Simulation summary

Task: estimate the r²SCAN result for an O atom (bonded to 3 In and 1 Zn; 2.56 Å from the defect) at an O vacancy holding two H (charge 0; as two H on metals; the missing O was bonded to 1 In, 1 Ga and 1 Zn; nearest metals Zn at 1.9 Å, Ga at 1.9 Å, In at 2.3 Å, Zn at 3.4 Å and Zn at 3.5 Å) in amorphous oxide with a metal composition of In:Ga:Zn = 5:1:6 (remark: not checked against measurements; a learned potential made the glass; with the core hole its sign may differ).
Answer: O 1s binding energy shift without final-state effects, relative to the O average in the defect-free film 0.71 eV and change in the atom's initial-state O 1s binding energy on introducing the defect 0.04 eV

Task: estimate the r²SCAN result for an O atom (bonded to 3 In; 3.07 Å from the defect) at an O vacancy (charge +2; the missing O was bonded to 1 In, 1 Ga and 2 Zn; nearest metals In at 2.2 Å, Ga at 2.4 Å, Zn at 2.4 Å, Zn at 2.5 Å and In at 3.6 Å) in amorphous InGaZnO₄ quenched at 270 K/ps (remark: not checked against measurements; a learned potential made the glass; without the cell's charged background, about 0.2 eV higher per unit of positive charge; with the core hole its sign may differ).
Answer: O 1s binding energy shift without final-state effects, relative to the O average in the defect-free film 0.13 eV and change in the atom's initial-state O 1s binding energy on introducing the defect 0.24 eV

Q: What does r²SCAN give for an O atom (bonded to 3 In and 1 Zn; 3.34 Å from the defect) at interstitial H (charge -1; as a hydroxyl; nearest metals In at 2.5 Å, Zn at 2.7 Å, In at 2.8 Å, In at 2.8 Å and In at 3.1 Å) in amorphous oxide with a metal composition of In:Ga:Zn = 2:1:3 (remark: not checked against measurements; a learned potential made the glass; it may ionize in a larger cell; metals trap two of the electrons, and in HSE06 such forms are almost never as stable as charge +1; includes a lasting rearrangement of the glass; without the cell's charged background, about 0.2 eV higher per unit of positive charge; with the core hole its sign may differ)?
A: The O 1s binding energy shift without final-state effects, relative to the O average in the defect-free film is -0.17 eV and the change in the atom's initial-state O 1s binding energy on introducing the defect is 0.01 eV.

Task: estimate the r²SCAN result for an O atom (bonded to 3 In and 1 Ga; 3.14 Å from the defect) at interstitial H (charge -1; as a hydroxyl; nearest metals In at 2.4 Å, In at 2.5 Å, In at 2.8 Å, In at 2.9 Å and In at 2.9 Å) in amorphous oxide with a metal composition of In:Ga:Zn = 4:1:1 (remark: not checked against measurements; a learned potential made the glass; it may ionize in a larger cell; metals trap two of the electrons, and in HSE06 such forms are almost never as stable as charge +1; includes a lasting rearrangement of the glass; without the cell's charged background, about 0.2 eV higher per unit of positive charge; with the core hole its sign may differ).
Answer: O 1s binding energy shift without final-state effects, relative to the O average in the defect-free film 0.26 eV and change in the atom's initial-state O 1s binding energy on introducing the defect -0.07 eV

Task: estimate the r²SCAN result for an O atom (bonded to 3 Ga; 2.40 Å from the defect) at an O vacancy (charge +2; the missing O was bonded to 3 Ga; nearest metals Ga at 1.9 Å, Ga at 2.0 Å, Ga at 2.1 Å, Ga at 2.7 Å and Ga at 2.9 Å) in glassy Ga₂O₃ (remark: not checked against measurements; a learned potential made the glass; without the cell's charged background, about 0.2 eV higher per unit of positive charge; with the core hole its sign may differ).
Answer: O 1s binding energy shift without final-state effects, relative to the O average in the defect-free film 0.88 eV and change in the atom's initial-state O 1s binding energy on introducing the defect 0.47 eV

Q: What does r²SCAN give for an O atom (bonded to 2 Ga and 1 Zn; 3.49 Å from the defect) at an O vacancy holding one H (charge -1; as H on metal; the missing O was bonded to 1 In, 1 Ga and 1 Zn; nearest metals Ga at 1.8 Å, Zn at 2.0 Å, In at 2.5 Å, Zn at 3.0 Å and Zn at 3.3 Å) in amorphous In-Ga-Zn oxide (In:Ga:Zn = 2:1:2) (remark: not checked against measurements; a learned potential made the glass; it may ionize in a larger cell; metals trap two of the electrons, and in HSE06 such forms are almost never as stable as charge +1; includes a lasting rearrangement of the glass; without the cell's charged background, about 0.2 eV higher per unit of positive charge; with the core hole its sign may differ)?
A: The O 1s binding energy shift without final-state effects, relative to the O average in the defect-free film is 0.07 eV and the change in the atom's initial-state O 1s binding energy on introducing the defect is 0.39 eV.

Q: What does r²SCAN give for an O atom (neighbours Zn at 1.94 Å (which has 4 O), Zn at 2.05 Å (4 O), In at 2.16 Å (6 O), In at 2.33 Å (6 O)) in amorphous indium zinc oxide with an atomic In:Zn ratio of 2:1 (defect-free, quenched sample 1) (remark: not checked against measurements; a learned potential made the glass)?
A: The O 1s binding energy shift without final-state effects, relative to the O average in the defect-free film is 0.21 eV.

Q: What does r²SCAN give for an O atom (bonded to 1 In, 1 Ga and 1 Zn; 2.96 Å from the defect) at interstitial H (charge -1; as H on metal; nearest metals Zn at 1.6 Å, In at 1.8 Å, In at 3.2 Å, In at 3.4 Å and Ga at 3.5 Å) in amorphous oxide with a metal composition of In:Ga:Zn = 2:1:1 (remark: not checked against measurements; a learned potential made the glass; usually not the lowest form at this charge; includes a lasting rearrangement of the glass; without the cell's charged background, about 0.2 eV higher per unit of positive charge; with the core hole its sign may differ)?
A: The O 1s binding energy shift without final-state effects, relative to the O average in the defect-free film is -0.38 eV and the change in the atom's initial-state O 1s binding energy on introducing the defect is 0.00 eV.

Task: estimate the r²SCAN result for an O atom (bonded to 1 Ga and 3 Zn; 2.24 Å from the defect) at an O vacancy holding two H (charge 0; as two H on metals; the missing O was bonded to 1 Ga and 3 Zn; nearest metals Ga at 1.9 Å, Zn at 2.0 Å, Zn at 2.0 Å, Zn at 2.3 Å and Ga at 3.4 Å) in amorphous In-Ga-Zn oxide (In:Ga:Zn = 1:3:6) (remark: not checked against measurements; a learned potential made the glass; with the core hole its sign may differ).
Answer: O 1s binding energy shift without final-state effects, relative to the O average in the defect-free film 0.17 eV and change in the atom's initial-state O 1s binding energy on introducing the defect 0.08 eV

Q: What does r²SCAN give for an O atom (bonded to 1 Ga and 2 Zn; 3.36 Å from the defect) at an O vacancy holding one H (charge -1; as H on metal; the missing O was bonded to 4 Zn; nearest metals Zn at 1.4 Å, Zn at 1.6 Å, Zn at 1.8 Å, Zn at 2.2 Å and Zn at 3.6 Å) in amorphous gallium zinc oxide with an atomic Ga:Zn ratio of 1:5 (remark: not checked against measurements; a learned potential made the glass; metals trap two of the electrons, and in HSE06 such forms are almost never as stable as charge +1; without the cell's charged background, about 0.2 eV higher per unit of positive charge; with the core hole its sign may differ)?
A: The O 1s binding energy shift without final-state effects, relative to the O average in the defect-free film is -0.31 eV and the change in the atom's initial-state O 1s binding energy on introducing the defect is -0.15 eV.

Task: estimate the r²SCAN result for an O atom (bonded to 1 In, 1 Ga and 2 Zn; 2.65 Å from the defect) at interstitial H (charge -1; as a hydroxyl; nearest metals Ga at 2.4 Å, Zn at 2.7 Å, Ga at 2.8 Å, Zn at 2.8 Å and Zn at 3.0 Å) in amorphous oxide with a metal composition of In:Ga:Zn = 3:1:1 (remark: not checked against measurements; a learned potential made the glass; it may ionize in a larger cell; metals trap two of the electrons, and in HSE06 such forms are almost never as stable as charge +1; includes a lasting rearrangement of the glass; without the cell's charged background, about 0.2 eV higher per unit of positive charge; with the core hole its sign may differ).
Answer: O 1s binding energy shift without final-state effects, relative to the O average in the defect-free film 0.59 eV and change in the atom's initial-state O 1s binding energy on introducing the defect -0.23 eV

Task: estimate the r²SCAN result for an O atom (bonded to 3 In; to 4 In without the defect; 2.99 Å from the defect) at interstitial H (charge +1; as a hydroxyl; nearest metals In at 2.5 Å, In at 2.7 Å, In at 2.8 Å, In at 2.8 Å and In at 2.9 Å) in amorphous In-Zn oxide (In:Zn = 5:1) (remark: not checked against measurements; a learned potential made the glass; without the cell's charged background, about 0.2 eV higher per unit of positive charge; with the core hole its sign may differ).
Answer: O 1s binding energy shift without final-state effects, relative to the O average in the defect-free film -0.39 eV and change in the atom's initial-state O 1s binding energy on introducing the defect -0.45 eV

Task: estimate the r²SCAN result for an O atom (bonded to 4 Zn; 3.15 Å from the defect) at an O vacancy (charge +2; the missing O was bonded to 1 In and 3 Zn; nearest metals In at 2.3 Å, Zn at 2.4 Å, Zn at 2.5 Å, Zn at 2.7 Å and Zn at 3.3 Å) in amorphous In-Zn oxide (In:Zn = 1:2) (remark: not checked against measurements; a learned potential made the glass; without the cell's charged background, about 0.2 eV higher per unit of positive charge; with the core hole its sign may differ).
Answer: O 1s binding energy shift without final-state effects, relative to the O average in the defect-free film 0.46 eV and change in the atom's initial-state O 1s binding energy on introducing the defect 0.15 eV

Task: estimate the r²SCAN result for an O atom (bonded to 4 In; 3.53 Å from the defect) at an O vacancy (charge +2; the missing O was bonded to 4 In; nearest metals In at 1.9 Å, In at 2.3 Å, In at 2.6 Å, In at 2.8 Å and In at 3.0 Å) in glassy In₂O₃ (remark: not checked against measurements; a learned potential made the glass; without the cell's charged background, about 0.2 eV higher per unit of positive charge; with the core hole its sign may differ).
Answer: O 1s binding energy shift without final-state effects, relative to the O average in the defect-free film 0.07 eV and change in the atom's initial-state O 1s binding energy on introducing the defect -0.03 eV

Q: What does r²SCAN give for an O atom (bonded to 2 In and 2 Ga; 3.06 Å from the defect) at interstitial H (charge -1; as a hydroxyl; nearest metals In at 2.6 Å, Ga at 2.6 Å, Ga at 2.8 Å, In at 2.8 Å and In at 3.1 Å) in amorphous oxide with a metal composition of In:Ga:Zn = 10:1:1 (remark: not checked against measurements; a learned potential made the glass; it may ionize in a larger cell; metals trap two of the electrons, and in HSE06 such forms are almost never as stable as charge +1; includes a lasting rearrangement of the glass; without the cell's charged background, about 0.2 eV higher per unit of positive charge; with the core hole its sign may differ)?
A: The O 1s binding energy shift without final-state effects, relative to the O average in the defect-free film is -0.08 eV and the change in the atom's initial-state O 1s binding energy on introducing the defect is 0.24 eV.

Q: What does r²SCAN give for an O atom (bonded to 3 In and 1 Ga; 2.87 Å from the defect) at interstitial H (charge -1; as a hydroxyl; nearest metals In at 2.7 Å, In at 2.7 Å, In at 2.7 Å, Ga at 2.8 Å and In at 3.2 Å) in amorphous indium gallium oxide with an atomic In:Ga ratio of 3:1 (remark: not checked against measurements; a learned potential made the glass; metals trap two of the electrons, and in HSE06 such forms are almost never as stable as charge +1; includes a lasting rearrangement of the glass; without the cell's charged background, about 0.2 eV higher per unit of positive charge; with the core hole its sign may differ)?
A: The O 1s binding energy shift without final-state effects, relative to the O average in the defect-free film is 0.34 eV and the change in the atom's initial-state O 1s binding energy on introducing the defect is 0.11 eV.

Q: What does r²SCAN give for an O atom (of a hydroxyl; neighbours In at 2.21 Å (which has 5 O), In at 2.26 Å (6 O), In at 2.37 Å (6 O); H at 0.966 Å; 0.97 Å from the defect) at interstitial H (charge +1; as a hydroxyl; nearest metals Ga at 2.7 Å, In at 2.8 Å, In at 2.8 Å, In at 2.8 Å and Zn at 2.9 Å) in amorphous oxide with a metal composition of In:Ga:Zn = 3:1:2 (remark: not checked against measurements; a learned potential made the glass; includes a lasting rearrangement of the glass; without the cell's charged background, about 0.2 eV higher per unit of positive charge; with the core hole its sign may differ)?
A: The O 1s binding energy shift without final-state effects, relative to the O average in the defect-free film is 1.29 eV and the change in the atom's initial-state O 1s binding energy on introducing the defect is 0.68 eV.

Task: estimate the r²SCAN result for an O atom (bonded to 2 In, 1 Ga and 1 Zn; 3.13 Å from the defect) at an O vacancy (charge +2; the missing O was bonded to 2 In and 1 Zn; nearest metals In at 2.2 Å, In at 2.5 Å, Zn at 2.7 Å, Ga at 3.4 Å and Ga at 3.5 Å) in amorphous oxide with a metal composition of In:Ga:Zn = 1:3:2 (remark: not checked against measurements; a learned potential made the glass; includes a lasting rearrangement of the glass; without the cell's charged background, about 0.2 eV higher per unit of positive charge; with the core hole its sign may differ).
Answer: O 1s binding energy shift without final-state effects, relative to the O average in the defect-free film 0.66 eV and change in the atom's initial-state O 1s binding energy on introducing the defect 0.44 eV

Task: estimate the r²SCAN result for an O atom (bonded to 2 In, 1 Ga and 1 Zn; 3.85 Å from the defect) at interstitial H (charge -1; as H on metal; nearest metals Zn at 1.7 Å, Ga at 1.7 Å, Zn at 2.9 Å, Zn at 3.0 Å and In at 3.3 Å) in amorphous In-Ga-Zn oxide (In:Ga:Zn = 1:1:2) (remark: not checked against measurements; a learned potential made the glass; usually not the lowest form at this charge; includes a lasting rearrangement of the glass; without the cell's charged background, about 0.2 eV higher per unit of positive charge; with the core hole its sign may differ).
Answer: O 1s binding energy shift without final-state effects, relative to the O average in the defect-free film 0.22 eV and change in the atom's initial-state O 1s binding energy on introducing the defect -0.15 eV

Task: estimate the r²SCAN result for an O atom (bonded to 1 In, 2 Ga and 1 Zn; 2.80 Å from the defect) at an O vacancy holding one H (charge -1; as H on metal; the missing O was bonded to 2 In, 1 Ga and 1 Zn; nearest metals Ga at 2.1 Å, In at 2.1 Å, Zn at 2.4 Å, In at 2.5 Å and In at 3.6 Å) in amorphous oxide with a metal composition of In:Ga:Zn = 3:2:1 (remark: not checked against measurements; a learned potential made the glass; metals trap two of the electrons, and in HSE06 such forms are almost never as stable as charge +1; includes a lasting rearrangement of the glass; without the cell's charged background, about 0.2 eV higher per unit of positive charge; with the core hole its sign may differ).
Answer: O 1s binding energy shift without final-state effects, relative to the O average in the defect-free film 1.21 eV and change in the atom's initial-state O 1s binding energy on introducing the defect 0.09 eV

Q: What does r²SCAN give for an O atom (bonded to 3 Ga; 3.16 Å from the defect) at an O vacancy (charge +2; the missing O was bonded to 3 Ga and 1 Zn; nearest metals Ga at 2.1 Å, Ga at 2.3 Å, Ga at 2.8 Å, Zn at 2.9 Å and Ga at 3.1 Å) in amorphous gallium zinc oxide with an atomic Ga:Zn ratio of 5:1 (remark: not checked against measurements; a learned potential made the glass; includes a lasting rearrangement of the glass; without the cell's charged background, about 0.2 eV higher per unit of positive charge; with the core hole its sign may differ)?
A: The O 1s binding energy shift without final-state effects, relative to the O average in the defect-free film is 0.71 eV and the change in the atom's initial-state O 1s binding energy on introducing the defect is 0.17 eV.

Task: estimate the r²SCAN result for an O atom (bonded to 2 In and 2 Zn; to 2 In and 1 Zn without the defect; 2.93 Å from the defect) at interstitial H (charge -1; as H on metal; nearest metals Zn at 1.7 Å, In at 1.9 Å, Zn at 2.6 Å, Zn at 2.8 Å and Zn at 3.2 Å) in amorphous indium zinc oxide with an atomic In:Zn ratio of 1:3 (remark: not checked against measurements; a learned potential made the glass; usually not the lowest form at this charge; without the cell's charged background, about 0.2 eV higher per unit of positive charge; with the core hole its sign may differ).
Answer: O 1s binding energy shift without final-state effects, relative to the O average in the defect-free film -0.34 eV and change in the atom's initial-state O 1s binding energy on introducing the defect -0.11 eV

Q: What does r²SCAN give for an O atom (bonded to 1 Ga and 2 Zn; 3.65 Å from the defect) at interstitial H (charge -1; as H on metal; nearest metals Ga at 1.6 Å, Zn at 2.4 Å, Ga at 3.0 Å, Ga at 3.2 Å and Zn at 3.3 Å) in amorphous gallium zinc oxide with an atomic Ga:Zn ratio of 1:1 (remark: not checked against measurements; a learned potential made the glass; usually not the lowest form at this charge; without the cell's charged background, about 0.2 eV higher per unit of positive charge; with the core hole its sign may differ)?
A: The O 1s binding energy shift without final-state effects, relative to the O average in the defect-free film is -0.51 eV and the change in the atom's initial-state O 1s binding energy on introducing the defect is 0.00 eV.

Task: estimate the r²SCAN result for an O atom (neighbours Ga at 1.94 Å (which has 5 O), Zn at 1.96 Å (4 O), In at 2.21 Å (6 O), In at 2.25 Å (5 O); 2.45 Å from the defect) at an O vacancy (charge 0; the missing O was bonded to 3 In and 1 Zn; nearest metals In at 1.9 Å, In at 2.2 Å, Zn at 2.3 Å, In at 2.3 Å and Zn at 3.2 Å) in amorphous oxide with a metal composition of In:Ga:Zn = 4:2:3 (remark: not checked against measurements; a learned potential made the glass; it may ionize in a larger cell; with the core hole its sign may differ).
Answer: O 1s binding energy shift without final-state effects, relative to the O average in the defect-free film 0.08 eV and change in the atom's initial-state O 1s binding energy on introducing the defect 0.50 eV

Task: estimate the r²SCAN result for an O atom (bonded to 1 In, 1 Ga and 2 Zn; 3.24 Å from the defect) at interstitial H (charge +1; as a hydroxyl; nearest metals Zn at 2.3 Å, Ga at 2.4 Å, Ga at 2.7 Å, Zn at 2.8 Å and Zn at 3.2 Å) in amorphous oxide with a metal composition of In:Ga:Zn = 1:1:4 (remark: not checked against measurements; a learned potential made the glass; includes a lasting rearrangement of the glass; without the cell's charged background, about 0.2 eV higher per unit of positive charge; with the core hole its sign may differ).
Answer: O 1s binding energy shift without final-state effects, relative to the O average in the defect-free film 0.26 eV and change in the atom's initial-state O 1s binding energy on introducing the defect 0.15 eV

Task: estimate the r²SCAN result for an O atom (bonded to 3 Ga; 2.72 Å from the defect) at interstitial H (charge -1; as a hydroxyl; nearest metals Ga at 2.3 Å, Zn at 2.3 Å, In at 2.6 Å, Ga at 2.8 Å and Ga at 3.0 Å) in amorphous oxide with a metal composition of In:Ga:Zn = 1:2:1 (remark: not checked against measurements; a learned potential made the glass; it may ionize in a larger cell; metals trap two of the electrons, and in HSE06 such forms are almost never as stable as charge +1; without the cell's charged background, about 0.2 eV higher per unit of positive charge; with the core hole its sign may differ).
Answer: O 1s binding energy shift without final-state effects, relative to the O average in the defect-free film 0.43 eV and change in the atom's initial-state O 1s binding energy on introducing the defect 0.10 eV

Task: estimate the r²SCAN result for an O atom (bonded to 3 Ga; 2.78 Å from the defect) at interstitial H (charge +1; as a hydroxyl; nearest metals Ga at 2.4 Å, Zn at 2.8 Å, In at 2.8 Å, In at 3.4 Å and In at 3.5 Å) in amorphous oxide with a metal composition of In:Ga:Zn = 2:3:1 (remark: not checked against measurements; a learned potential made the glass; without the cell's charged background, about 0.2 eV higher per unit of positive charge; with the core hole its sign may differ).
Answer: O 1s binding energy shift without final-state effects, relative to the O average in the defect-free film 0.01 eV and change in the atom's initial-state O 1s binding energy on introducing the defect 0.29 eV

Task: estimate the r²SCAN result for an O atom (bonded to 1 Ga and 3 Zn; 3.59 Å from the defect) at an O vacancy holding two H (charge +2; as one H on metal and a hydroxyl; the missing O was bonded to 1 Ga and 3 Zn; nearest metals Ga at 1.9 Å, Zn at 1.9 Å, Zn at 2.1 Å, Zn at 2.8 Å and Zn at 3.3 Å) in amorphous gallium zinc oxide with an atomic Ga:Zn ratio of 1:2 (remark: not checked against measurements; a learned potential made the glass; without the cell's charged background, about 0.2 eV higher per unit of positive charge; with the core hole its sign may differ).
Answer: O 1s binding energy shift without final-state effects, relative to the O average in the defect-free film 0.13 eV and change in the atom's initial-state O 1s binding energy on introducing the defect -0.11 eV

Q: What does r²SCAN give for an O atom (of a hydroxyl; neighbours In at 2.08 Å (which has 4 O), In at 2.14 Å (6 O); H at 1.025 Å; 1.03 Å from the defect) at an O vacancy holding two H (charge +2; as one H on metal and a hydroxyl; the missing O was bonded to 3 In and 1 Ga; nearest metals In at 2.1 Å, Ga at 2.1 Å, In at 2.4 Å, In at 2.6 Å and In at 3.3 Å) in amorphous In-Ga oxide (In:Ga = 2:1) (remark: not checked against measurements; a learned potential made the glass; without the cell's charged background, about 0.2 eV higher per unit of positive charge; with the core hole its sign may differ)?
A: The O 1s binding energy shift without final-state effects, relative to the O average in the defect-free film is 0.59 eV and the change in the atom's initial-state O 1s binding energy on introducing the defect is 1.15 eV.